DFT results

reaction AlH2(acac)* → AlH(acac)* + H* on Al/Ni-terminated NiAl(110), acac: acetylacetonate / rev-vdW-DF2 / stretched Al-H bond length in the TS geometry (bond breaking): 2.29 Å / abs(ν_imag) at the TS, rigid slab: 255 1/cm / Q_ads^TS (Bader, net): 0.35 e / zero-point energy contribution to the forward activation barrier: -0.05 eV
loss of one H from AlH3(N(CH3)3)* to form AlH2(N(CH3)3)* and H* on mixed Al/Ir-terminated IrAl(110) / rev-vdW-DF2 (remark: it probably has a faster way to split) / stretched Al-H bond length in the TS geometry (bond breaking): 2.82 Å / abs(ν_imag) at the TS, rigid slab: 402 1/cm / Q_ads^TS (Bader, net): 0.90 e / zero-point energy contribution to the forward activation barrier: -0.06 eV
step in which adsorbed AlH3Cl and adsorbed TiCl3 react to give adsorbed TiHCl3 and adsorbed AlH2Cl on Al-terminated Al3Ti(110) / rev-vdW-DF2 (remark: the saddle is only one stage's, and another may be higher; DFT didn't follow the whole path) / stretched Al-H bond length in the TS geometry (bond breaking): 1.63 Å / H-Ti bond length in the transition state (forming bond): 2.96 Å / abs(ν_imag) at the TS, rigid slab: 98 1/cm / Q_ads^TS (Bader, net): -2.16 e / zero-point energy contribution to the forward activation barrier: -0.01 eV
AlH(N(CH3)3)* dissociation to Al(N(CH3)3)* and H* on the Ni(111) surface / rev-vdW-DF2 / stretched Al-H bond length in the TS geometry (bond breaking): 2.09 Å / abs(ν_imag) at the TS, rigid slab: 354 1/cm / Q_ads^TS (Bader, net): 1.44 e
AlH(CH3)2F(ads) + TiF3(ads) → Al(CH3)2F(ads) + TiHF3(ads) on Al-terminated γ-TiAl(110) / rev-vdW-DF2 / stretched Al-H bond length in the TS geometry (bond breaking): 1.92 Å / H-Ti bond length in the transition state (forming bond): 2.31 Å / abs(ν_imag) at the TS, rigid slab: 330 1/cm / Q_ads^TS (Bader, net): -2.59 e / zero-point energy contribution to the forward activation barrier: -0.02 eV
reaction AlH2(acac)* → AlH(acac)* + H* on Al/Co-terminated CoAl(110), acac: acetylacetonate / rev-vdW-DF2 / stretched Al-H bond length in the TS geometry (bond breaking): 2.29 Å / abs(ν_imag) at the TS, rigid slab: 378 1/cm / Q_ads^TS (Bader, net): 0.45 e
reaction AlH2(acac)* → AlH(acac)* + H* on Al/Rh-terminated RhAl(110), acac: acetylacetonate / rev-vdW-DF2 / stretched Al-H bond length in the TS geometry (bond breaking): 2.50 Å / abs(ν_imag) at the TS, rigid slab: 318 1/cm / Q_ads^TS (Bader, net): 0.70 e / zero-point energy contribution to the forward activation barrier: -0.05 eV
reaction AlH2(Me-amd)* → AlH(Me-amd)* + H* on Al-terminated RuAl(100), Me-amd: N,N'-dimethylacetamidinate / rev-vdW-DF2 / stretched Al-H bond length in the TS geometry (bond breaking): 3.19 Å / abs(ν_imag) at the TS, rigid slab: 433 1/cm / Q_ads^TS (Bader, net): -1.11 e / zero-point energy contribution to the forward activation barrier: -0.09 eV
reaction AlH2(dmap)* → AlH(dmap)* + H* on Cu(111), dmap: 1-dimethylamino-2-propoxide / rev-vdW-DF2 / stretched Al-H bond length in the TS geometry (bond breaking): 2.07 Å / abs(ν_imag) at the TS, rigid slab: 394 1/cm / Q_ads^TS (Bader, net): 0.44 e
reaction AlH3(N(CH3)3)* → AlH2(N(CH3)3)* + H* on Al/Sc-terminated Al3Sc(111) precovered with 10.3 Sc per nm², supercell area of 1.16 nm² / rev-vdW-DF2 (remark: the saddle has no imaginary mode on a rigid slab) / stretched Al-H bond length in the TS geometry (bond breaking): 2.04 Å / Q_ads^TS (Bader, net): -1.70 e / zero-point energy contribution to the forward activation barrier: -0.04 eV
the reaction AlH2(hfac)* → AlH(hfac)* + H* on Ru(0001), hfac: hexafluoroacetylacetonate / rev-vdW-DF2 / stretched Al-H bond length in the TS geometry (bond breaking): 2.07 Å / abs(ν_imag) at the TS, rigid slab: 135 1/cm / Q_ads^TS (Bader, net): -0.68 e / zero-point energy contribution to the forward activation barrier: -0.02 eV
the reaction AlH2(N(CH3)3)* → AlH(N(CH3)3)* + H* on Al-terminated Al3Ta(110) / rev-vdW-DF2 (remark: the saddle is mainly another motion than the bond's breaking) / stretched Al-H bond length in the TS geometry (bond breaking): 2.81 Å / abs(ν_imag) at the TS, rigid slab: 167 1/cm / Q_ads^TS (Bader, net): -0.73 e / zero-point energy contribution to the forward activation barrier: -0.05 eV
elementary step AlH3I(ads) + Cu(ads) → AlH2I(ads) + CuH(ads) on θ-CuAl2(001) with Al termination / rev-vdW-DF2 / stretched Al-H bond length in the TS geometry (bond breaking): 1.98 Å / H-Cu bond length in the transition state (forming bond): 2.07 Å / abs(ν_imag) at the TS, rigid slab: 105 1/cm / Q_ads^TS (Bader, net): -1.86 e / zero-point energy contribution to the forward activation barrier: -0.08 eV
surface reaction AlH2_ads → AlH_ads + H_ads on single-crystal W(110) / rev-vdW-DF2 / stretched Al-H bond length in the TS geometry (bond breaking): 2.13 Å / abs(ν_imag) at the TS, rigid slab: 497 1/cm / Q_ads^TS (Bader, net): 0.29 e / zero-point energy contribution to the forward activation barrier: -0.06 eV
reaction AlH(acac)* → Al(acac)* + H* on Rh(111), acac: acetylacetonate / rev-vdW-DF2 / stretched Al-H bond length in the TS geometry (bond breaking): 2.42 Å / abs(ν_imag) at the TS, rigid slab: 423 1/cm / Q_ads^TS (Bader, net): 1.13 e / zero-point energy contribution to the forward activation barrier: -0.05 eV
Langmuir–Hinshelwood step Ir(CO)3* + AlH3Cl* → IrH(CO)3* + AlH2Cl* on Ir(111) / rev-vdW-DF2 (remark: an earlier saddle may be higher) / stretched Al-H bond length in the TS geometry (bond breaking): 3.12 Å / Ir-H bond length in the transition state (forming bond): 2.00 Å / abs(ν_imag) at the TS, rigid slab: 421 1/cm / Q_ads^TS (Bader, net): 1.02 e / zero-point energy contribution to the forward activation barrier: -0.06 eV